Simulation summary

At the the study of a defect (r2SCAN, against HSE06's band edges) level, P_{S} in orthorhombic lithium mercury aluminum sulfide (Li2HgAl2S5) (space group C222_1, #20) shows a defect formation energy (DFE) with EF at the center of the band gap, under defect-favoring growth conditions of 1.95 eV.
According to r2SCAN+rVV10, the (0001) surface plane of hexagonal tantalum gallium carbide (Ta2Ga2C) (space group P6_3/mmc, #194) has an electron work function of 4.45 eV.
At the DFT (r2SCAN) level, monoclinic copper niobium oxide (Cu9Nb8O24) (space group C2/m, #12) shows a shear modulus of 29 GPa and a Young's modulus of 78 GPa.
At the DFT (r2SCAN) level, a neutral Al vacancy in Ti2AlC (space group R-3m) (Al-rich) shows a formation energy of 2.73 eV.
According to r2SCAN+rVV10, In4Al4SbAs7 (space group P2221) has a density of 4.84 g/cm3 and an E_coh per atom of 3.54 eV atom⁻¹.
At the DFT (r2SCAN) level, hexagonal intermetallic MoBe3 (space group P6_3/mmc, #194) shows a net magnetization of 0.00 μB/atom.
At the DFT (r2SCAN) level, orthorhombic MgRh2IrGaGe(213) (space group Pnma, #62) shows an electron work function of 4.64 eV.
At the DFT (r2SCAN) level, hexagonal LiTi2SiO2(0001) (space group P6_3/mmc, #194) shows an electron work function of 1.47 eV.
At the HSE06+D3 level, rhombohedral YZnAsS (space group R3m, #160) shows a net magnetization of 0.00 μB/atom.
According to DFT (r2SCAN), Mg9HgAl4Se16 (space group C2) has a volume per atom of 26.0 Å³ per atom.
According to a learned potential, on slabs that it relaxed and DFT didn't, tetragonal calcium cobalt silicide (CaCo2Si2) (space group I4/mmm, #139) (face: (0 0 1)) has an area-weighted surface energy of the Wulff shape (MLIP-relaxed slabs, no DFT relaxation) of 1.83 J/m², a percentage area of the dominant form in the equilibrium habit, from slabs optimised with a machine-learned interatomic potential and not DFT of 40 %, a flatness of the equilibrium crystal shape from slabs relaxed with a machine-learning potential rather than DFT of 1.33, a Wulff shape elongation (MLIP-relaxed slabs, no DFT relaxation) of 1, a sphericity Ψ of the Wulff construction from slabs optimized with a machine-learned interatomic potential and not with DFT of 0.95 and an area fraction of {001} facets in the Wulff shape (MLIP-relaxed slabs, no DFT relaxation) of 7 %.
At the r2SCAN+rVV10 level, hexagonal scandium titanium nickel antimonide (Sc3Ti2NiSb3) (space group P6_3/mcm, #193) (nonmagnetic calculation) shows a volume per atom of 19.1 Å³ per atom.